gaseous Si(OMe)2(OiPr) (name: isopropoxodimethoxosilicon) was studied in ωB97M-V without VV10//ωB97X-D3(BJ), where its permanent dipole moment (PDM) equals 0.48 D.
Within PBE0-D3(BJ), gaseous BCl3(C2H4) is found to have a dipole moment of the molecule, μ of 0.33 D, a HOMO level of -8.05 eV, a theoretical E_LUMO − E_HOMO of 6.41 eV, a zero-point vibrational energy (ZPVE) of 156.6 kJ mol⁻¹, a S⦵(298 K) of 407 J/(mol K) and a harmonic IR peak position of the most intense band of 970 cm-1.
Within scalar-relativistic r²SCAN, the isolated neutral P–Ti diatomic system (for the lowest state found, signed by the polarity of the titanium end) is found to have an electric dipole moment at an internuclear distance of 0.45 Å of 6.33 D, an electric dipole moment at an internuclear distance of 0.5 Å of 5.80 D, an electric dipole moment at an internuclear distance of 0.6 Å of 3.52 D, an electric dipole moment at an internuclear distance of 0.7 Å of 1.60 D, an electric dipole moment at an internuclear distance of 0.8 Å of 1.99 D and an electric dipole moment at an internuclear distance of 0.9 Å of 2.10 D.
Within ωB97M-V without VV10//ωB97X-D3(BJ), gaseous Mo(EtCp)2H2 (name: bis(ethylcyclopentadienyl)dihydridomolybdenum) is found to have a permanent dipole moment (PDM) of 1.05 D.
Within scalar-relativistic r²SCAN, the isolated neutral Y–I diatomic system (for the lowest state found, signed by the polarity of the iodine end) is found to have an electric dipole moment at an internuclear distance of 0.8 Å of -2.39 D, an electric dipole moment at an internuclear distance of 0.9 Å of -2.37 D, an electric dipole moment at an internuclear distance of 1 Å of -2.27 D, an electric dipole moment at an internuclear distance of 1.1 Å of -1.91 D, an electric dipole moment at an internuclear distance of 1.2 Å of 0.55 D and an electric dipole moment at an internuclear distance of 1.3 Å of 1.80 D.
Within ωB97X-D3(BJ), gaseous Hf(N(SiH3)2)Cp2Cl is found to have an electric dipole magnitude of 4.09 D.
Within ωB97M-V without VV10//ωB97X-D3(BJ), gaseous RhH (name: rhodium monohydride) is found to have a permanent dipole moment (PDM) of 2.57 D.
gaseous Ta(NtBu)(NH2) (name: amido(tert-butylimido)tantalum) was studied in ωB97M-V without VV10//ωB97X-D3(BJ), where its permanent dipole moment (PDM) equals 1.69 D.